formula  symmetry  system  functional  remark  surface energy γ [J/m2]
Ag14Pd3Eu2  R-3m  (12-32) face  DFT (r2SCAN)  -  1.00
Fe6AlGe  P4/mmm  (113) surface  DFT (r2SCAN)  -  2.09
TcBaK3Sb3F24  Pmm2  (001) face  DFT (r2SCAN)  may be polar  0.28
Zr3P  P4_2/n  (411) face  DFT (r2SCAN)  -  1.85
Cd2Ca6As2S5  Cmmm  (001) face  DFT (r2SCAN)  -  0.53
Ho5Pt4  Pnma  (010) surface  DFT (r2SCAN)  -  1.07
Hg2ZnTe3  Cc  (101) surface  r²SCAN+rVV10  -  0.31
Al3Ir3Os3ZrHf2  P3m1  (11-20) face  DFT (r2SCAN)  -  2.60
ZnLaSbO  P4/nmm  (102) face  r²SCAN+rVV10  -  0.71
Tl2Nb2O7  Fd-3m  (210) surface  r²SCAN+rVV10  perhaps lowered by a distortion  0.94
AcCuBi2  I4/mmm  (114) surface  r²SCAN+rVV10  -  0.86
Ta7N9  C2/m  (010) face  DFT (r2SCAN)  -  1.43
Ga16Y7Sb  Amm2  (211) face  DFT (r2SCAN)  -  0.93
PaInRa2O6  Fm-3m  (110) face  DFT (r2SCAN)  -  1.18
Ba3SiO  R-3c  (02-21) face  r²SCAN+rVV10  -  0.71
Lu8Ge3RuO20  P1  (10-2) surface  DFT (r2SCAN)  -  1.05
Cs2GeCl4  Fmm2  (100) surface  r²SCAN+rVV10  -  0.16
AlZnCuPt4Li  P4/mmm  (111) face  DFT-PBEsol  -  1.88
AlNi5Ge3  P6_3/mcm  (10-11) face, NM calculation  DFT (r2SCAN)  -  1.08
Ir6RuLa12  R-3  (21-31) face  DFT (r2SCAN)  -  0.72
Al3Ru8Ge4Si3  R-3m  (0001) face  DFT (r2SCAN)  -  0.70
NiVB3  Cmcm  (010) face, NM calculation  DFT-PBEsol  -  2.00
Rh2SnAs  Pmn21  (111) surface  r²SCAN+rVV10  -  1.70
Ta2Zr5Mg2N10  R-3m  (0001) face  DFT (r2SCAN)  -  0.05
Al3CuPN5  P2_1  (10-2) face  r²SCAN+rVV10  -  2.14
Sr2InSbO6  P21/c  (100) surface  DFT (r2SCAN)  -  1.39
Tl4SiCS6  P-1  (-122) face  r²SCAN+rVV10  -  0.29
InLa2RbO5  Pnma  (210) face  DFT (r2SCAN)  -  0.88
Cu2Ge2WSe4S4  P-42m  (103) face  DFT (r2SCAN)  may be polar  0.36
Ta3SiC  Cmcm  (130) face  DFT (r2SCAN)  -  1.89
CuSe2O6  Cc  (100) face  r²SCAN+U+rVV10  may be polar  0.40
BeCdAgBS4  I-4  (100) face  r²SCAN+rVV10  -  0.90